DFT results

r²SCAN+rVV10 with HSE06 band edges gives a calcium substitutional on cesium in CsOH·3H2O (P2_1/c) (under the most favorable growth conditions for the defect) a charge-state +1 formation energy (E_F at the VB maximum) of -1.91 eV and a charge-state 0 formation energy (E_F at the VB maximum) of 3.81 eV. r²SCAN with HSE06 band edges predicts that Rh vacancy in Hf2RhIrAs2 (Pm) (site 1a at 0.19 0 0.56, in the growth that favours it most) has a charge-state +1 formation energy (E_F at the VB maximum) of 0.62 eV and a charge-state 0 formation energy (E_F at the VB maximum) of 1.18 eV. r²SCAN with HSE06 band edges predicts that P on Ge's site in Al6Ge5 (R-3c) (site 12c at 0 0 0.14, in the growth that favours it most) has a charge-state +1 formation energy (E_F at the VB maximum) of 0.47 eV and a charge-state 0 formation energy (E_F at the VB maximum) of 1.29 eV. r²SCAN+rVV10 with HSE06 band edges gives a sulfur vacancy defect in PdGeSeS2 (C2/m) (Wyckoff 4i, x = 0.13, y = 0, z = 0.96, growth conditions giving the defect its lowest formation energy) a charge-state +2 formation energy (E_F at the VB maximum) of 0.92 eV, a charge-state +1 formation energy (E_F at the VB maximum) of 1.86 eV, a charge-state 0 formation energy (E_F at the VB maximum) of 1.77 eV, a charge-state -1 formation energy (E_F at the VB maximum) of 3.06 eV and a charge-state -2 formation energy (E_F at the VB maximum) of 4.81 eV.